DFT results

r2SCAN+rVV10 predicts that amorphous Ge32Te35S33 (remark: a learned potential made the glass; this method failed its lab check; its conductivities tend to be low) has an AF thermal conductivity at 300 K of 0.142 W/(m K) and a thermal diffusivity at 300 K of 0.112 mm²/s.

r2SCAN+rVV10 gives amorphous Ta60Zr40 oxide (remark: a learned potential made the glass; this method failed its lab check; its conductivities tend to be low) an AF thermal conductivity at 300 K of 0.787 W/(m K) and a thermal diffusivity at 300 K of 0.343 mm²/s.

r2SCAN+rVV10 predicts that melt-quenched amorphous Al₀.₅₃La₀.₃₈Zr₀.₀₉O₁.₅₅ (remark: a learned potential made the glass; this method failed its lab check; its conductivities tend to be low) has an AF thermal conductivity at 300 K of 0.834 W/(m K) and a thermal diffusivity at 300 K of 0.375 mm²/s.

r2SCAN+rVV10 gives melt-quenched amorphous SiO₂-CaO (molar ratio 59.2:40.8) (remark: a learned potential made the glass; this method failed its lab check; its conductivities tend to be low) an AF thermal conductivity at 300 K of 0.836 W/(m K) and a thermal diffusivity at 300 K of 0.423 mm²/s.

r2SCAN+rVV10 predicts that amorphous Si64Ca36 oxynitride with 29% N (remark: a learned potential made the glass; this method failed its lab check; its conductivities tend to be low) has an AF thermal conductivity at 300 K of 0.882 W/(m K) and a thermal diffusivity at 300 K of 0.439 mm²/s.

r2SCAN+rVV10 predicts that melt-quenched amorphous As₀.₅Te₀.₃Sb₀.₁₂Sn₀.₀₈ (remark: a learned potential made the glass; this method failed its lab check; its conductivities tend to be low) has an AF thermal conductivity at 300 K of 0.152 W/(m K) and a thermal diffusivity at 300 K of 0.114 mm²/s.

r2SCAN+rVV10 predicts that melt-quenched amorphous S₀.₅₈Si₀.₂₆Ag₀.₁₆ (remark: a learned potential made the glass; this method failed its lab check; its conductivities tend to be low) has an AF thermal conductivity at 300 K of 0.281 W/(m K) and a thermal diffusivity at 300 K of 0.179 mm²/s.

r2SCAN+rVV10 gives melt-quenched amorphous carbon-hydrogen (65 at.% C and 35 at.% H, density 1.858 g/cm³) (remark: a learned potential made the glass; this method failed its lab check; its conductivities tend to be low) an AF thermal conductivity at 300 K of 1.05 W/(m K) and a thermal diffusivity at 300 K of 0.596 mm²/s.

r2SCAN+rVV10 gives melt-quenched amorphous Hf₀.₆₉Lu₀.₂₄Zr₀.₀₇O₁.₈₈ (remark: a learned potential made the glass; this method failed its lab check; its conductivities tend to be low) an AF thermal conductivity at 300 K of 0.791 W/(m K) and a thermal diffusivity at 300 K of 0.320 mm²/s.

r2SCAN+rVV10 predicts that melt-quenched amorphous In₀.₆₇Ga₀.₁₄Zn₀.₁₁Al₀.₀₈O₁.₄₅ (remark: a learned potential made the glass; this method failed its lab check; its conductivities tend to be low) has an AF thermal conductivity at 300 K of 0.780 W/(m K) and a thermal diffusivity at 300 K of 0.309 mm²/s.

r2SCAN+rVV10 predicts that melt-quenched amorphous silicon-nitrogen-hydrogen (66.6 at.% Si, 33.2 at.% N and 0.2 at.% H, density 2.9 g/cm³) (remark: a learned potential made the glass; this method failed its lab check; its conductivities tend to be low) has an AF thermal conductivity at 300 K of 0.959 W/(m K) and a thermal diffusivity at 300 K of 0.470 mm²/s.

r2SCAN+rVV10 gives melt-quenched amorphous Sb₀.₅₃Se₀.₃₃Ge₀.₁₄ (remark: a learned potential made the glass; this method failed its lab check; its conductivities tend to be low) an AF thermal conductivity at 300 K of 0.158 W/(m K) and a thermal diffusivity at 300 K of 0.119 mm²/s.

r2SCAN+rVV10 gives melt-quenched amorphous hafnium lutetium oxynitride (Lu/(Hf+Lu) = 0.17, N/(N+O) = 0.5) (remark: a learned potential made the glass; this method failed its lab check; its conductivities tend to be low) an AF thermal conductivity at 300 K of 0.810 W/(m K) and a thermal diffusivity at 300 K of 0.332 mm²/s.

r2SCAN+rVV10 gives melt-quenched amorphous Ta₀.₅Ti₀.₃₅Pb₀.₁₅O₂.₁ (remark: a learned potential made the glass; this method failed its lab check; its conductivities tend to be low) an AF thermal conductivity at 300 K of 0.684 W/(m K) and a thermal diffusivity at 300 K of 0.302 mm²/s.

r2SCAN+rVV10 predicts that melt-quenched amorphous Hf₀.₅₅Si₀.₃₄Al₀.₁₁O₁.₉₄ (remark: a learned potential made the glass; this method failed its lab check; its conductivities tend to be low) has an AF thermal conductivity at 300 K of 0.648 W/(m K) and a thermal diffusivity at 300 K of 0.291 mm²/s.

r2SCAN+rVV10 predicts that amorphous Si77Mg23 oxide (remark: a learned potential made the glass; this method failed its lab check; its conductivities tend to be low) has an AF thermal conductivity at 300 K of 0.873 W/(m K) and a thermal diffusivity at 300 K of 0.491 mm²/s.

r2SCAN+rVV10 predicts that amorphous Zn75Hf25 oxide (remark: a learned potential made the glass; this method failed its lab check; its conductivities tend to be low) has an AF thermal conductivity at 300 K of 0.781 W/(m K) and a thermal diffusivity at 300 K of 0.288 mm²/s.

r2SCAN+rVV10 gives amorphous As30Ge24Te26S20 (remark: a learned potential made the glass; this method failed its lab check; its conductivities tend to be low) an AF thermal conductivity at 300 K of 0.152 W/(m K) and a thermal diffusivity at 300 K of 0.113 mm²/s.

r2SCAN+rVV10 gives amorphous Al51Si37P12 oxide (remark: a learned potential made the glass; this method failed its lab check; its conductivities tend to be low) an AF thermal conductivity at 300 K of 0.984 W/(m K) and a thermal diffusivity at 300 K of 0.498 mm²/s.

r2SCAN+rVV10 predicts that melt-quenched amorphous Si₀.₉₁Ba₀.₀₉O₁.₉₁ (remark: a learned potential made the glass; this method failed its lab check; its conductivities tend to be low) has an AF thermal conductivity at 300 K of 0.835 W/(m K) and a thermal diffusivity at 300 K of 0.495 mm²/s.

r2SCAN+rVV10 gives melt-quenched amorphous Ti₀.₅₃Ga₀.₃Si₀.₁₇O₁.₈₅ (remark: a learned potential made the glass; this method failed its lab check; its conductivities tend to be low) an AF thermal conductivity at 300 K of 0.944 W/(m K) and a thermal diffusivity at 300 K of 0.395 mm²/s.

r2SCAN+rVV10 predicts that amorphous Zr35Al27Ti21Si17 oxide (remark: a learned potential made the glass; this method failed its lab check; its conductivities tend to be low) has an AF thermal conductivity at 300 K of 1.01 W/(m K) and a thermal diffusivity at 300 K of 0.428 mm²/s.

r2SCAN+rVV10 predicts that amorphous Si70Al30 oxynitride with 32% N (remark: a learned potential made the glass; this method failed its lab check; its conductivities tend to be low) has an AF thermal conductivity at 300 K of 1.16 W/(m K) and a thermal diffusivity at 300 K of 0.568 mm²/s.

r2SCAN+rVV10 gives melt-quenched amorphous B₀.₅Y₀.₃₂Al₀.₁₈O₁.₅ (remark: a learned potential made the glass; this method failed its lab check; its conductivities tend to be low) an AF thermal conductivity at 300 K of 0.707 W/(m K) and a thermal diffusivity at 300 K of 0.325 mm²/s.

r2SCAN+rVV10 gives melt-quenched amorphous In₀.₅₉Zn₀.₂₇Ga₀.₁₄Ox (remark: a learned potential made the glass; this method failed its lab check; its conductivities tend to be low) an AF thermal conductivity at 300 K of 0.788 W/(m K) and a thermal diffusivity at 300 K of 0.306 mm²/s.

r2SCAN+rVV10 gives melt-quenched amorphous Hf₀.₉₁Si₀.₀₉Ox (remark: a learned potential made the glass; this method failed its lab check; its conductivities tend to be low) an AF thermal conductivity at 300 K of 0.794 W/(m K) and a thermal diffusivity at 300 K of 0.320 mm²/s.

r2SCAN+rVV10 gives melt-quenched amorphous Ti₀.₇₂Ta₀.₂₈O₂.₁₄ (remark: a learned potential made the glass; this method failed its lab check; its conductivities tend to be low) an AF thermal conductivity at 300 K of 0.962 W/(m K) and a thermal diffusivity at 300 K of 0.382 mm²/s.

r2SCAN+rVV10 predicts that melt-quenched amorphous silicon-hydrogen (57 at.% Si and 43 at.% H, density 1.769 g/cm³) (remark: a learned potential made the glass; this method failed its lab check; its conductivities tend to be low) has an AF thermal conductivity at 300 K of 0.418 W/(m K) and a thermal diffusivity at 300 K of 0.256 mm²/s.

r2SCAN+rVV10 predicts that melt-quenched amorphous Se₀.₄₉Ge₀.₄₅As₀.₀₆ (remark: a learned potential made the glass; this method failed its lab check; its conductivities tend to be low) has an AF thermal conductivity at 300 K of 0.191 W/(m K) and a thermal diffusivity at 300 K of 0.131 mm²/s.

r2SCAN+rVV10 gives melt-quenched amorphous Si₀.₇₁P₀.₁₈Li₀.₁₁O₁.₉₃ (remark: a learned potential made the glass; this method failed its lab check; its conductivities tend to be low) an AF thermal conductivity at 300 K of 0.822 W/(m K) and a thermal diffusivity at 300 K of 0.479 mm²/s.

r2SCAN+rVV10 predicts that melt-quenched amorphous Se₀.₇₂Ge₀.₂₃Ga₀.₀₅ (remark: a learned potential made the glass; this method failed its lab check; its conductivities tend to be low) has an AF thermal conductivity at 300 K of 0.143 W/(m K) and a thermal diffusivity at 300 K of 0.114 mm²/s.

r2SCAN+rVV10 gives melt-quenched amorphous Se₀.₅₆S₀.₃₁Ge₀.₁₃ (remark: a learned potential made the glass; this method failed its lab check; its conductivities tend to be low) an AF thermal conductivity at 300 K of 0.125 W/(m K) and a thermal diffusivity at 300 K of 0.0972 mm²/s.